Calculated properties

Sb4Te3 [R-3m, rhombohedral]; r²SCAN+rVV10; nearest-neighbour spacing d(Sb–Sb): 2.91 angstrom; nearest-neighbour Sb–Te distance: 3.00 angstrom
BiIn3Se6 [P21/m]; r²SCAN+rVV10; nearest-neighbour In–Se distance: 2.63 angstrom; nearest-neighbour Bi–Se distance: 2.75 angstrom
C8H13NO6 [P21]; r²SCAN+rVV10; nearest-neighbour H–O distance: 0.98 angstrom; nearest-neighbour C–H distance: 1.09 angstrom; nearest-neighbour O–N distance: 1.22 angstrom; nearest-neighbour C–O distance: 1.40 angstrom
LiBiSeS [R3m]; DFT-r2SCAN; nearest-neighbour Li–S distance: 2.71 angstrom; nearest-neighbour Bi–S distance: 2.86 angstrom; nearest-neighbour Li–Se distance: 2.89 angstrom
RhNb6Ta [Amm2, orthorhombic]; DFT-r2SCAN; nearest-neighbour Ta–Rh distance: 2.77 angstrom; nearest-neighbour spacing d(Nb–Nb): 2.82 angstrom
CeCr(PO4)2 [P-3]; r²SCAN+U; nearest-neighbour P–O distance: 1.53 angstrom; nearest-neighbour Cr–O distance: 1.96 angstrom; nearest-neighbour Ce–O distance: 2.63 angstrom
CrCoRh4Ga2 [P4/mmm]; DFT-r2SCAN; nearest-neighbour Cr–Rh distance: 2.58 angstrom; nearest-neighbour Rh–Ga distance: 2.58 angstrom; nearest-neighbour Co–Rh distance: 2.59 angstrom
Ca2Ru2Ga3 [C2/m]; DFT-r2SCAN; nearest-neighbour Ru–Ga distance: 2.47 angstrom; nearest-neighbour Ca–Ru distance: 2.91 angstrom
sodium tetrafluorobromate [I4/mcm, tetragonal]; DFT-r2SCAN; nearest-neighbour Br–F distance: 1.92 angstrom; nearest-neighbour Na–F distance: 2.46 angstrom
HfScY [Cmcm, orthorhombic]; DFT-r2SCAN; nearest-neighbour spacing d(Hf–Hf): 2.87 angstrom; nearest-neighbour Sc–Hf distance: 3.14 angstrom; nearest-neighbour Y–Hf distance: 3.15 angstrom
Ga2Zn8Ni [C2/m, monoclinic]; DFT-r2SCAN; nearest-neighbour Ni–Zn distance: 2.40 angstrom; nearest-neighbour spacing d(Zn–Zn): 2.44 angstrom; nearest-neighbour Zn–Ga distance: 2.60 angstrom
Zn2Mn [I4_1/amd, tetragonal]; DFT-r2SCAN; nearest-neighbour Mn–Zn distance: 2.64 angstrom; nearest-neighbour spacing d(Zn–Zn): 2.65 angstrom
AlRuHfSc [P4mm, tetragonal]; DFT-r2SCAN; nearest-neighbour Hf–Ru distance: 2.77 angstrom; nearest-neighbour Sc–Ru distance: 2.81 angstrom; nearest-neighbour Hf–Al distance: 2.90 angstrom
IrZr3Sc3Te2 [P-62m, hexagonal]; DFT-r2SCAN; nearest-neighbour Zr–Ir distance: 2.68 angstrom; nearest-neighbour Zr–Te distance: 3.03 angstrom; nearest-neighbour Sc–Te distance: 3.04 angstrom
Al2ZnTi3 [Cmmm, orthorhombic]; DFT-r2SCAN; nearest-neighbour Zn–Al distance: 2.76 angstrom; nearest-neighbour spacing d(Ti–Ti): 2.78 angstrom
rubidium germanide [I4_1/acd, tetragonal]; DFT-r2SCAN; nearest-neighbour spacing d(Ge–Ge): 2.57 angstrom; nearest-neighbour Rb–Ge distance: 3.65 angstrom
Rb3SbS4 [Pnma, orthorhombic]; r²SCAN+rVV10; nearest-neighbour Sb–S distance: 2.33 angstrom; nearest-neighbour Rb–S distance: 3.21 angstrom
Cu3RhNi2 [P2_1/m, monoclinic]; DFT-r2SCAN; nearest-neighbour spacing d(Cu–Cu): 2.41 angstrom; nearest-neighbour Ni–Cu distance: 2.43 angstrom; nearest-neighbour spacing d(Rh–Rh): 2.54 angstrom
BiZrMg [P4/nmm, tetragonal]; DFT-r2SCAN; nearest-neighbour Mg–Bi distance: 2.98 angstrom; nearest-neighbour spacing d(Zr–Zr): 3.12 angstrom
Pb2CrO7Te [P2_1/c, monoclinic]; DFT-r2SCAN; nearest-neighbour Cr–O distance: 1.63 angstrom; nearest-neighbour Te–O distance: 1.89 angstrom; nearest-neighbour Pb–O distance: 2.31 angstrom
CaLa2Sn9 [P4/mmm]; DFT-r2SCAN; nearest-neighbour Ca–Sn distance: 3.33 angstrom; nearest-neighbour spacing d(Sn–Sn): 3.33 angstrom; nearest-neighbour La–Sn distance: 3.38 angstrom
Al3RuGd2 [P6_3/mmc, hexagonal]; DFT-r2SCAN; nearest-neighbour spacing d(Al–Al): 2.67 angstrom; nearest-neighbour Ru–Al distance: 2.69 angstrom; nearest-neighbour Gd–Al distance: 3.14 angstrom
Rb3Cd2Br7 [I4/mmm]; r²SCAN+rVV10; nearest-neighbour Cd–Br distance: 2.69 angstrom; nearest-neighbour Rb–Br distance: 3.37 angstrom
TcCs2IBr5 [I4mm, tetragonal]; r²SCAN+rVV10; nearest-neighbour Tc–Br distance: 2.53 angstrom; nearest-neighbour Tc–I distance: 2.72 angstrom; nearest-neighbour Cs–Br distance: 3.80 angstrom